Calculations on an O atom (bonded to 3 Ga and 1 Zn; 2.67 Å from the defect) at interstitial H (charge +1; as a hydroxyl; nearest metals Ga at 2.3 Å, Zn at 2.5 Å, Ga at 2.5 Å, Ga at 2.5 Å and Zn at 2.8 Å) in In-Ga-Zn oxide (amorphous, 1:4:1 metal atomic ratio) with r2SCAN (remark: not checked against measurements; a learned potential made the glass; without the cell's charged background, about 0.2 eV higher per unit of positive charge; with the core hole its sign may differ) yield an initial-state O 1s binding energy relative to the average for oxygen in the defect-free film of 0.63 eV and an O 1s binding energy shift in the initial-state approximation, relative to the same atom without the defect of -0.10 eV.
With ωB97M-V/SMD//B3LYP-D4, we obtain for the aqueous reaction H2O2 + GaCl2(AsH2)(H2O) → H2O + GaCl2(OAsH2)(H2O) (undissociated molecules at 1 mol/L in pure water, no explicit solvent) (remark: checked against only a few measurements) a ΔrG(25 °C) of -313.2 kJ mol⁻¹ and an electronic energy change of the reaction of -322.6 kJ mol⁻¹.
With r2SCAN+rVV10//rev-vdW-DF2, we obtain for the surface reaction Mo(CO)2(ad) → Mo(CO)(ad) + CO(ad) on Si-terminated MoSi2(10-11) (hexagonal phase) (remark: this method puts whole depositions too far uphill; the surface itself rearranges) an energy of reaction with all species adsorbed separately of 0.56 eV.
With r2SCAN+rVV10, we obtain for initially unpassivated aluminum (110) surface with nitrogen adsorbed to an areal density of 8.9 atoms/nm² (0.90 nm² cell) (remark: a rebuilt layer, which a real surface needn't reach; from a provisional projection) a mean ICOHP in the starting surface of the aluminum–aluminum back bonds that remain intact, surface Al subsequently bonded to 1 added N of -1.74 eV and a ⟨ICOHP⟩ of intact Al–Al backbonds, after modification, surface Al with 1 added N of -1.74 eV.
Calculations on reacted Mo(C6H6)2 (split into C12H10Mo (on Ru) and 2 × H (on Ru)) on adsorbate-free Ru(0001) (coverage 0.99 per nm²) with r2SCAN on r2SCAN+rVV10 geometries (remark: other products may be lower) yield an electron work function (EWF) with adsorbate of 3.23 eV.
Calculations on tetragonal P42/nmc ZrO2 (clamped to the polar phase's (101) plane at -3% biaxial strain, in its own lowest orientation) with r2SCAN+rVV10 (remark: not checked against measurements) yield a mean optical dielectric constant of 5.09.
With optB88-vdW//r2SCAN+rVV10, we obtain for the reaction MoCl5 → MoCl4* + Cl* at a full inhibitor layer of acetic acid (bound by AcOH + OH* → C2H3O2* + H2O; 5.4 per nm²), less one molecule per cell, on amorphous Al2O3 with 7.2×10¹⁴ OH/cm² (1.11 nm² cell) (remark: not checked against measurements; a structure isn't fully relaxed; from a constrained structure, not a true saddle; one patch of a glass that a learned potential made; the reference layer relaxed to a lower form; the slab has a lower form) a TS energy relative to separated reactants of 1.25 eV, a transition-state energy relative to the adsorbed state of 2.56 eV and a transition-state energy difference between the inhibited and uninhibited surfaces (inhibited − uninhibited, each at its best site) of 2.83 eV.
With transition-state theory on optB88-vdW//r2SCAN+rVV10, we obtain for bis(ethylcyclopentadienyl)ruthenium adsorbed on a full inhibitor layer of butanethiol (bound by BuSH + OH* → C4H9S* + H2O; 3.1 per nm²), less one molecule per cell, on amorphous Ta2O5 with 4.7 OH per nm² (1.27 nm² cell, gas at 10 Pa) (remark: not checked against measurements; one patch of a glass that a learned potential made; the slab has a lower form; with estimated vibrations) a log10(θ) at adsorption-desorption equilibrium for the intact molecule, 250 °C, reactions ignored of 0.0.
Calculations on the aqueous cleavage of the Si-N bond of SiH-NH at a corner of the cage Si4(NH)6, whose other corners bear H (a cluster model of silicon nitride) by acid hydrolysis with H3O⁺ (3 further explicit waters, etchant at 1 mol/L, associative path) with ωB97M-V/C-PCM//B3LYP-D4 (remark: this method missed its lab check) yield a Gibbs energy change ΔG for forming the prereaction complex from the separated reactants at 25 °C of -11.2 kJ mol⁻¹, a Gibbs free energy of the first intermediate (adduct) relative to the separated reactants at 25 °C of -21.8 kJ mol⁻¹, a ΔG‡ of the second TS (Si–N scission with H transfer, 25 °C) measured from the separated reactants of -32.8 kJ mol⁻¹ and a Gibbs energy ΔG of the post-reactive complex relative to the reactants at infinite separation (25 °C) of -121.4 kJ mol⁻¹.
Calculations on Cl2 on an amorphous InGaZnO4 film surface with [OH] = 6.9 nm⁻² (coverage 0.86 per nm², intact) with ωB97M-V//r2SCAN+rVV10 (remark: not checked against measurements; one small patch, and a learned potential made the glass; the surface is metastable, as it has a lower form) yield an Ead (negative values indicate attraction to the surface) of -0.37 eV.
With r2SCAN, we obtain for a substitutional carbon impurity at the silicon site (C_Si) in alpha-silicon nitride [P31c] (on the 6c site with 4 N neighbours at a mean 1.74 Å) (remark: this charge state isn't settled) a distance between C and its nearest neighbor N in the +1 charge state of 1.50 Å and a displacement of C from the lattice site in charge state +1 of 0.09 Å.
Calculations on the gas-phase reaction Ge(EtCp)2 → Ge(EtCp) + EtCp with PBE0-D3(BJ) (remark: not checked against measurements) yield a bond strength as the dissociation enthalpy at T = 298 K of 260.5 kJ mol⁻¹ and a reaction entropy at 298 K and 1 bar of 207 J/(mol K).
Calculations on rutile TiO2 with 2 Sc for Ti and 1 O vacancy in 8 formula units (lowest arrangement found, (110) film at 0% biaxial strain, space group Imm2, the ideal rutile cell's axes a ≤ b, single domain at 0 K and fixed strain) with LDA (remark: the same calculation in r2SCAN+rVV10 missed its lab check; for one orientation of the dopants; undoped rutile TiO2 comes out much too soft) yield a mean static relative permittivity of 37.6, a zero-frequency dielectric constant for E ⊥ film plane of 20.9, a static relative permittivity along the a axis of 36.9, a static relative permittivity along the b axis of 36.9 and a static dielectric tensor component εcc of 39.0.
Calculations on Cu at the Σ5 [001] symmetric tilt grain boundary with (210) boundary plane in fcc Ir (substituting for Ir, 6.05 solute atoms per nm²) with r2SCAN + Landauer transport (remark: this method missed its lab check on pure metals' clean boundaries; may not be converged) yield a solute-induced increase in specific grain boundary resistance of 0.532 fΩ m², a resistance–area product (RA) of 0.987 fΩ m², an electron reflection coefficient R (mean) of 66.9 % and a ballistic Landauer conductance per unit area of 0.6781 ×10¹⁵ S/m².
Calculations on a free-standing 0.72 nm thick (0001) film of TaN (tantalum nitride) [P-6m2] (5 atomic layers, both faces Ta-terminated, 300 K, current along [11-20]) with PBEsol + non-self-consistent spin-orbit coupling on rescaled r2SCAN geometries (remark: not checked against measurements; functionals differ widely on its moments) yield a ballistic-limit G/W of 8.16 G₀/nm, a G_ballistic/A of 0.880 ×10¹⁵ S/m², a ballistic conductance per unit area normalised by its bulk value of 46.3 and a conductivity ratio σ/σ_bulk assuming equal, constant relaxation times of 45.1.
With harmonic transition-state theory on r2SCAN+rVV10//rev-vdW-DF2, we obtain for IrH(PF3)_ad → Ir(PF3)_ad + H_ad on IrSi (011) (Si-terminated, axes b < a < c) (remark: the same calculation in rev-vdW-DF2 missed its lab check on barriers) a log10 k_fwd (s⁻¹) at 200 °C of 3.9, a log10 k_fwd (s⁻¹) at 300 °C of 5.5, a log10 k_fwd (s⁻¹) at 400 °C of 6.6 and a log₁₀(k_−1/s⁻¹), reverse step, per site with θ = 1 for each reacting adsorbate, T = 300 °C of 8.5.
With HSE06 ΔSCF on r2SCAN geometries, we obtain for a substitutional carbon impurity at the oxygen site next to a missing oxygen atom (C_O–v_O) in monoclinic hafnium oxide (charge -2, on the O site with 4 Hf at 2.14 to 2.25 Å, atom: Hf with 5 O at 2.08 to 2.23 Å and 1 C at 2.12 Å, 2.1 Å from the defect) (remark: such values missed their lab check, which had only other elements; the frozen core may make Hf's shifts 10 to 20% too large) a Hf 4f binding energy shift with respect to the pristine bulk of -1.97 eV.
With PBE0-D3(BJ), we obtain for the gas-phase reaction Al(CH3)ClF → AlCl + CH3F a transition-state imaginary frequency, given as a positive number of 785 cm-1, a d(Al–F) at the transition state for the bond being cleaved of 1.799 Å, a d(Al–C) at the transition state for the bond being cleaved of 2.682 Å and a C-F separation at the saddle point for the nascent bond of 1.835 Å.
With HSE06, we obtain for a substitutional nickel impurity at the indium site (Ni_In) in InP (indium phosphide) (with the pure elements as reservoirs) (remark: a hybrid suits this metal reservoir poorly; not checked against measurements) a defect formation energy at mid-gap of 1.13 eV, an equilibrium charge state for a mid-gap Fermi level of -1 e, a formation energy at the VBM for charge state 0 of 1.50 eV and a formation energy at the VBM for charge state -1 of 1.84 eV.
With binary-encounter-Bethe (BEB) theory on Hartree-Fock orbitals with an ωB97M-V threshold, we obtain for gaseous Ga(OiPr)2 (name: diisopropoxogallium) (remark: not checked against measurements) a total electron-impact ionization cross section at 50 eV of 19.3 Å², a total electron-impact ionization cross section at 70 eV of 21.0 Å², a total electron-impact ionization cross section at 100 eV of 20.9 Å², a total electron-impact ionization cross section at 200 eV of 17.2 Å², a total electron-impact ionization cross section at 500 eV of 10.4 Å² and a total electron-impact ionization cross section at 1000 eV of 6.46 Å².
Calculations on the reaction CH2N* → CH2* + N* on Al/Rh-terminated RhAl(110) with optB88-vdW//rev-vdW-DF2 (remark: not checked against measurements) yield an energy of reaction with all species adsorbed separately of 0.97 eV.
With r2SCAN+rVV10, we obtain for one triplet O2 molecule in organosilicate glass (SiCOH) with CH3/Si = 1/3 (Si30C10O55H30 model) (at one cell's lowest site, centred 2.56 Å from the nearest atom of the undisturbed glass, closest contact O to H 2.65 Å, at rest) (remark: the glass is a bond-switching model; the search can miss sites where the gas takes an electron or reacts) a harmonic vibrational frequency of the guest's highest mode with the glass atoms frozen of 1630 cm-1, a 2nd highest harmonic frequency of the guest (host atoms fixed) of 70 cm-1, a 3rd highest harmonic normal-mode frequency of the gas species with the glass network fixed of 70 cm-1, a 4th highest harmonic vibrational wavenumber of the guest in the rigid glass of 60 cm-1 and a 5th highest harmonic vibrational wavenumber of the guest in the rigid glass of 40 cm-1.
With r2SCAN on HSE06 geometries, we obtain for substitutional zinc (Zn_Si) in Si (silicon) (charge -1, spin 1/2, about Cs symmetry, nucleus: Si with 3 Si at 2.33 to 2.36 Å and 1 Zn at 2.36 Å, 3.87 Å from the atom with the most spin, mean of 2 alike) a site spin magnetisation (Voronoi-cell integration) of 0.037 electrons.
Calculations on CH3C(O)OOH + Si(GeH3)(OSiH3)3 → CH3COOH + Si(OGeH3)(OSiH3)3 (in water) (undissociated molecules at 1 mol/L in pure water, no explicit solvent) with ωB97M-V/SMD//B3LYP-D4 (remark: checked against only a few measurements) yield a ΔrG(25 °C) of -477.4 kJ mol⁻¹ and an electronic energy change of the reaction of -484.2 kJ mol⁻¹.
Calculations on gaseous Ti(allyl)Cl3 with PBE0-D3(BJ) yield a molecular dipole of 3.78 D, a HOMO level of -7.38 eV, a computed HOMO/LUMO gap, ΔEH-L of 4.14 eV, a zero-point correction of 195.3 kJ mol⁻¹, a S°_298 of 420 J/(mol K) and a calculated harmonic wavenumber of the strongest IR absorption band of 494 cm-1.
With harmonic transition-state theory on r2SCAN+rVV10//rev-vdW-DF2, we obtain for the dissociation of adsorbed 1,3-cyclohexadiene into adsorbed cyclo[CH2CHCHCHCHCH] and adsorbed H on Rh(111) (chd: 1,3-cyclohexadiene) (remark: the same calculation in rev-vdW-DF2 missed its lab check on barriers; the saddle is mainly another motion than the bond's breaking; the slab's lower magnetic state isn't used) a log10 k_fwd (s⁻¹) at 200 °C of 10.3, a log10 k_fwd (s⁻¹) at 300 °C of 10.8, a log10 k_fwd (s⁻¹) at 400 °C of 11.1, a log₁₀(k_−1/s⁻¹), reverse step, per site with θ = 1 for each reacting adsorbate, T = 300 °C of 3.3 and a log10 of the probability of reaction per surface impingement from the gas at 300 °C of 0.0.
With r2SCAN+rVV10, we obtain for Na in place of Li at the 180° domain wall on (11-20) in R3c LiNbO3 (the Y wall, charge 0, defect at (0.25, 0.25, 0.25) of the non-polar parent's rhombohedral cell, one defect per 82 Å² of wall) (remark: not checked against measurements) a barrier to the wall stepping through the defect in the more favourable direction of 0.160 eV, an energy barrier for the DW to step through the point defect, hard direction of motion of 0.208 eV, an Ea for domain-wall motion past the defect (overall, easy direction) of 0.237 eV, a highest overall energy barrier for domain-wall motion past the defect in the harder direction of 0.260 eV and a domain-wall motion barrier without the defect, for the same wall area of 0.212 eV.
Calculations on an O atom (bonded to 3 In and 1 Zn at 1.96 to 2.36 Å) in In-Ga-Zn oxide (amorphous, 2:2:1 metal atomic ratio) (defect-free, quenched sample 7) with r2SCAN (remark: such values missed their lab check; a learned potential made the glass) yield a ¹⁷O quadrupolar coupling constant C_Q of -3.19 MHz and an EFG asymmetry parameter η of 0.17.
Calculations on Al on In's site in zinc-blende InAs [F-43m] (neutral, 1e20 defects/cm³) with PBEsol (partly with r2SCAN force constants) + T-matrix and Boltzmann transport (remark: the same calculation in r2SCAN missed its lab check; the host's gap nearly or wholly closes in this functional) yield a phonon thermal conductivity at 300 K with mean free paths limited to 20 nm by boundary scattering of 2.77 W m⁻¹ K⁻¹, a phonon thermal conductivity at 300 K with mean free paths limited to 100 nm by boundary scattering of 5.60 W m⁻¹ K⁻¹ and a phonon thermal conductivity at 300 K with mean free paths limited to 1000 nm by boundary scattering of 10.7 W m⁻¹ K⁻¹.
Calculations on Zr2Si (dizirconium silicide) [I4/mcm] (0.2 at.% excess Zr) with PBEsol + dilute-defect thermodynamics (remark: the same calculation in r2SCAN missed its lab check on diffusion in compounds) yield a Q_eff for basal-plane diffusion via Zr vacancies at 300 °C, E_f + Em of 6.53 eV.
Calculations on the reaction Ti(N(CH3)2)2Cl2* + SiH3* → Ti(N(CH3)2)2Cl* + SiH3Cl* on Si-terminated C54-TiSi2(111) with optB88-vdW//rev-vdW-DF2 (remark: the same calculation in rev-vdW-DF2 missed its lab check) yield an Ea relative to separately adsorbed reactants of 1.22 eV.
Calculations on a Zn atom (bonded to 3 O; to 4 O without the defect; 2.50 Å from the defect) at interstitial H (charge -1; as a hydroxyl; nearest metals Ga at 2.3 Å, Zn at 2.5 Å, Zn at 2.5 Å, Zn at 2.5 Å and Ga at 2.6 Å) in In-Ga-Zn oxide (amorphous, 4:2:3 metal atomic ratio) with r2SCAN (remark: not checked against measurements; a learned potential made the glass; it may ionize in a larger cell; metals trap two of the electrons, and in HSE06 such forms are almost never as stable as charge +1; without the cell's charged background, about 0.2 eV higher per unit of positive charge; with the core hole its sign may differ) yield an initial-state Zn 1s binding energy relative to the average for zinc in the defect-free film of 0.43 eV and a Zn 1s binding energy shift in the initial-state approximation, relative to the same atom without the defect of 0.48 eV.